Computed values

RPBE//rev-vdW-DF2 run on the reaction CH2CCH2* → CH2CCH* + H* on Mo/N-terminated β-Mo2N(001) (remark: not checked against measurements) finished: energy change of the surface reaction, each species adsorbed on its own = 0.06 eV
transition-state theory on RPBE//r2SCAN+rVV10 run on otherwise clean Si(001)-2×1 under +1.5% in-plane strain, reaction BH2* → BH* + H* (decomposition of an adsorbed fragment; the group's H moves to a surface Si atom that is three or more bonds from its site, and its B atom bonds to a surface Si atom that is two bonds from its site) at the two atoms of one dimer (Si-BH2 and Si-H), 2.44 nm² surface cell (remark: r2SCAN+rVV10 missed its lab check on barriers; a bare dimer is flat rather than buckled in some state; a spin crossing wasn't calculated; on this stretched face a flat dimer may be lower; other bonds change too; the surface rearranged as it relaxed) finished: base-10 logarithm of the barrier-crossing rate constant in s⁻¹ at 400 °C = -0.3, base-10 logarithm of the barrier-crossing rate constant in s⁻¹ at 600 °C = 2.9, base-10 logarithm of the barrier-crossing rate constant in s⁻¹ at 800 °C = 4.9, base-10 logarithm of the barrier-crossing rate constant in s⁻¹ at 1000 °C = 6.3
ωB97X-D3(BJ) run on the gas-phase oxidative addition Pt(acac)2 + NH3 → PtH(acac)2(NH2), acac: acetylacetonate (remark: a species has a lower, rearranged form) finished: reaction entropy ΔSr (298 K, 1 bar) = -135.0 J/(mol K), zero-point vibrational energy contribution to the heat of reaction = 3.9 kJ mol⁻¹
r2SCAN+rVV10 run on non-crystalline InGaZnO4, one H2O molecule, deepest energy well in a single cell, centered 2.05 Å from the closest atom of the undisturbed matrix, with a closest contact of 1.31 Å between H and O (remark: not checked against measurements; a learned potential made the glass; bonds of the glass change; for the intact gas, which may also react with the glass) finished: solution energy E_sol (gas-phase reference, negative = bound) = -0.46 eV, zero-point energy correction to the solution energy = 0.09 eV
optB88-vdW//rev-vdW-DF2 run on reaction SiBr* + H* → HBr* + Si* on Si/Ti-terminated C54-TiSi2(131) (axes a < b < c) (remark: the same calculation in rev-vdW-DF2 missed its lab check; a lower minimum lies just before the saddle; the saddle is mainly another motion than the bond's breaking; the top lies below the separated reactants or products) finished: ΔE‡ from the separately adsorbed reactants = 0.40 eV
DFT-PBEsol run on β-silicon nitride, vacancy-assisted diffusion of substitutional sulfur on nitrogen sites, path: the lowest for long-range travel, charge +2 (remark: a rival form or path lies close; not checked against measurements) finished: activation volume for migration (positive when the barrier increases with pressure) = 2.8 Å³, rate of change of the diffusion barrier with equibiaxial tensile strain in the (001) plane = -221 meV/%, min. dE_m/dε over orientations (uniaxial stress ∥ [100], tensile ε > 0) = -248 meV/%, highest change in migration barrier per unit tensile strain over all orientations, uniaxial stress along [100] = 146 meV/%
ωB97M-V with measured sublimation enthalpies and rev-vdW-DF2's formation energy of the solid run on reaction 2 Ru(Me-amd)2(CO)2(g) + 4 SiHCl3(g) → Ru2Si3(s) + SiCl4(g) + 4 CH3NCCH2(g) + 4 HCN(g) + 4 CO(g) + 4 H2(g) + 8 HCl(g), Me-amd: N,N'-dimethylacetamidinate (remark: this method missed its lab check) finished: ΔH_298K for the reaction = 16.74 eV
r2SCAN+rVV10//rev-vdW-DF2 run on ring opening of adsorbed cyclo[C(CH2CH3)(O)CCCHCH] to CH3CH2C(C)(O)CHCHC* on Rh(211) (remark: not checked against measurements; the slab's lower magnetic state isn't used) finished: energy change of the surface reaction, each species adsorbed on its own = -0.67 eV
harmonic transition-state theory on optB88-vdW//rev-vdW-DF2 run on CF3CO* dissociation to CCF3* + O* at the (111) surface of iridium (remark: the same calculation in rev-vdW-DF2 missed its lab check on barriers) finished: log10(kf/s⁻¹) at 200 °C = -2.1, log10(kf/s⁻¹) at 300 °C = 0.5, log10(kf/s⁻¹) at 400 °C = 2.4, log10 of the backward rate constant in site⁻¹ s⁻¹ at 300 °C and unit coverages = -3.0
r2SCAN-D4//PBE0-D3(BJ) run on gas-phase reaction Ru(EtCp)Me(CO)2 + NH3 → RuMe(NH2)(CO)2 + EtCpH (remark: not checked against measurements; the saddle lies below the separated products; the barrier from the reactants' complex may be much higher) finished: one-step activation enthalpy at 298 K relative to the separated reactants = 131.5 kJ mol⁻¹
rev-vdW-DF2//r2SCAN+rVV10 run on bare (110) face of tungsten, MoCl5 adsorbed on a full inhibitor layer of C6H6 (bound by C6H6 → C6H5* + ½ H2; 2.7 per nm²), less one molecule per cell,, 1.48 nm² supercell (remark: not checked against measurements; its electronic state is in doubt) finished: E_ads of the molecule (negative = bound) = -5.43 eV
DFT-HSE06 run on zinc-blende gallium(III) phosphide, Si_Ga center, Δμi = 0 for all elements, relative to the elemental phases (remark: not checked against measurements) finished: formation energy for EF in the middle of the band gap = 0.95 eV, q minimizing the formation energy E_f(q) at EF = Eg/2 above the VBM = 1 e, formation energy E_f of the defect with charge +1 for a Fermi level at the top of the valence band = -0.17 eV
r2SCAN+rVV10 run on 6-atom platinum nucleus on the surface of monolayer WS2, adsorbed without reacting with the surface (remark: this method missed its lab check) finished: energy of the heaped or upright form less the flat-lying form = -1.50 eV
PBEsol on r2SCAN geometries run on interstitially incorporated Bi in amorphous Si3N4, net charge +1, mean of the cells (remark: not checked against measurements; a learned potential made the glass; the guest binds to a flaw of the glass in some cells; a lower path may be missing) finished: migration barrier over 10 Å from the lowest-energy site = 5.21 eV
r2SCAN with HSE06 band edges run on cassiterite (stannic oxide), H_O center, dopant-favourable growth limit, (Δμ_H, Δμ_O) = (-0.71, -2.81) eV with respect to the elements (remark: not checked against measurements) finished: formation energy E_f of the defect with charge +1 for a Fermi level at the top of the valence band = -0.84 eV, formation energy for EF in the middle of the band gap = 0.58 eV
PBEsol on rescaled r2SCAN geometries run on tantalum phosphide in I4_1md, tetragonal, unsupported nanowire of diameter 0.49 nm with its axis along [100], made, 4-atom Ta2P2 repeat unit, axial transport at 300 K (remark: not checked against measurements; gapped, so only thermal carriers conduct and the value is very unsure) finished: Sharvin conductance = 0.665 G₀, area-normalized ballistic conductance = 0.275 ×10¹⁵ S/m², ballistic conductance per unit area normalised by its bulk value = 5.40, conductivity relative to bulk at the same constant relaxation time = 1.78
r2SCAN+rVV10 run on polar o-ZrO2 with 6.25% of the cations replaced by Ti, epitaxially strained to the (001) plane of the polar phase at +3% biaxial strain, in its own lowest-energy orientation, single Zr30Ti2O64 SQS (remark: not checked against measurements) finished: shortest edge length of the pseudo-cubic unit cell = 4.965 Å, middle pseudocubic lattice parameter = 5.192 Å, longest pseudocubic lattice constant = 5.422 Å
DFT-r2SCAN run on non-crystalline In–Ga–Zn oxide with [In]:[Ga]:[Zn] = 1:1:2, O atom (bonded to 1 Ga and 2 Zn; 3.77 Å from the defect) at interstitial H (charge +1; as a hydroxyl; nearest metals Ga at 2.5 Å, Zn at 2.6 Å, Zn at 2.6 Å, Ga at 2.7 Å and In at 2.7 Å) (remark: not checked against measurements; a learned potential made the glass; without the cell's charged background, about 0.2 eV higher per unit of positive charge; with the core hole its sign may differ) finished: O 1s binding energy shift in the initial-state approximation, relative to the O mean in the pristine film = -0.48 eV, O 1s binding energy shift without final-state effects, relative to the same atom in the absence of the defect = 0.18 eV
DD-PBE0 on HSE06 geometries run on 4H-silicon carbide, Vac_C-P_C complex, 4H polytype, charge state +2, S = 1/2, both on quasi-cubic C sites, approximately C1 symmetry finished: spin population summed over all C atoms = 0.32 electrons, spin population summed over all P atoms = 0.01 electrons, spin population summed over all Si atoms = 0.68 electrons
r2SCAN-D4//ωB97X-D3(BJ) run on gaseous SiCl2(OH), name: dichloro(hydroxo)silicon (remark: not checked against measurements) finished: vertical IP = 8.91 eV, AIE = 7.63 eV, electron affinity at the fixed neutral geometry = 1.22 eV, adiabatic electron affinity (EA_a) = 2.33 eV, VDE of the anion = 3.32 eV
r2SCAN+rVV10 run on SiH3Me adsorbed on α-cristobalite SiO2(101) with 4.9 single silanols per nm², molecular adsorption, coverage 0.61 nm⁻² finished: surface deformation energy = 0.02 eV, adsorbate deformation energy = 0.01 eV, interaction energy of the strained adsorbate and surface in the distortion/interaction analysis = -0.35 eV, adsorption energy contribution from nonlocal vdW correlation = -0.16 eV
LAK + defect scattering theory run on purple gold in Fm-3m, cubic, O_i center (remark: not checked against measurements; spin-orbit coupling would change it) finished: residual resistivity increase per at.% of defects, dilute limit = 12.1 μΩ cm per at.%
DD-PBE0 on r2SCAN+rVV10 geometries run on magnesium- and fluorine-doped TiO2 anatase (1 Mg in place of titanium and 2 F in place of oxygen in 8 formula units), lowest-energy configuration found, relaxed to zero stress, space group Cm (remark: not checked against measurements) finished: computed VBM–CBM gap = 3.66 eV
HSE06 ΔSCF on r2SCAN geometries run on amorphous In2O3, O atom (of a hydroxyl; neighbours In at 2.20 Å (which has 4 O), In at 2.50 Å (6 O), In at 2.52 Å (6 O); H at 0.993 Å; 0.99 Å from the defect) at interstitial H (charge -1; as a hydroxyl; nearest metals In at 2.3 Å, In at 2.6 Å, In at 2.7 Å, In at 2.8 Å and In at 3.0 Å) (remark: a learned potential made the glass; it may ionize in a larger cell; metals trap two of the electrons, and in HSE06 such forms are almost never as stable as charge +1; includes a lasting rearrangement of the glass; without the cell's charged background, about 0.2 eV higher per unit of positive charge) finished: EB(O 1s) − ⟨EB(O 1s, defect-free film)⟩ = 0.89 eV
ωB97M-V//ωB97X-D3(BJ) run on OsH3 → OsH2 + H (gas phase) (remark: not checked against measurements) finished: bond dissociation energy (BDE) at 0 K = 2.97 eV
LAK on r2SCAN geometries run on amorphous In-Ga oxide (In:Ga = 1:5), Ga atom (neighbours O at 1.83, 1.84 and 1.93 Å; H at 1.63 Å; nearest metal In at 2.93 Å; 1.63 Å from the defect) at an O vacancy holding one H (charge 0; as H on metal; the missing O was bonded to 1 In and 2 Ga; nearest metals In at 1.9 Å, Ga at 2.0 Å, Ga at 2.3 Å, Ga at 3.2 Å and Ga at 3.6 Å) (remark: a learned potential made the glass; this form is never the stable one in HSE06) finished: s-orbital spin population in the atom's PAW sphere = 0.025 electrons, np↑ − np↓ within the atomic PAW sphere = 0.039 electrons, d-orbital spin population in the atom's PAW sphere = 0.007 electrons
ωB97M-V//ωB97X-D3(BJ) run on the gas-phase dissociation ZrCl4(NMe3)⁺ (in loosely held pieces) → ZrCl3(NMe3) + Cl⁺ (remark: not checked against measurements) finished: dissociation energy (T = 0 K) = 9.16 eV
ωB97X-D3(BJ) run on gaseous RhF(OH)⁺, triplet, cation of: fluoro(hydroxo)rhodium finished: Rh–F interatomic distance = 1.774 Å, Rh–O interatomic distance = 1.773 Å, F–Rh–O interatomic angle = 180 °
rev-vdW-DF2 run on reaction NiCp2* → Ni(Cp)* + (Cp)* on Ni-terminated δ-Ni2Si(100) (axes b < a < c) precovered with 6.4 CH3 per nm², surface cell area 1.57 nm² (remark: this method missed its lab check on clean surfaces' barriers; a lower path may have been missed; DFT didn't follow the whole path) finished: Ea from the adsorbed reactant = 1.67 eV, transition-state energy relative to the gas-phase reactant = 0.74 eV
rev-vdW-DF2//r2SCAN+rVV10 run on bare (111) face of copper, reaction [C5H7O2]* + HfCp2Cl2 → Cl* + [C5H7O2]Hf(C5H5)2Cl* (HfCp2Cl2 = dichlorobis(cyclopentadienyl)hafnium) at a full inhibitor layer of acetylacetone (enol) (bound by Hacac → C5H7O2* + ½ H2; 2.7 per nm²), 1.48 nm² supercell (remark: not checked against measurements; a higher saddle may lie on the way; an unconfirmed saddle) finished: TS energy relative to separated reactants = 0.21 eV, activation energy from the adsorbed state = 0.88 eV
PW6B95-D3(BJ)//ωB97X-D3(BJ) run on gas-phase oxidative addition Ru(C2H5)Cp(CO) + HCl → RuH(C2H5)CpCl(CO) (remark: the same calculation in ωB97M-V missed its lab check on transition metals' reaction enthalpies; a species has a lower, rearranged form) finished: heat of reaction ΔH at 298 K = -33.7 kJ mol⁻¹
harmonic transition-state theory on RPBE//rev-vdW-DF2 run on the reaction CH3CH2CH3* → CH3CH2CH2* + H* on Al/Sc-terminated Al3Sc(111) finished: log10 of the backward rate constant in site⁻¹ s⁻¹ at 300 °C and unit coverages = 3.3, log10 of the reactive sticking coefficient at 300 °C = -17.4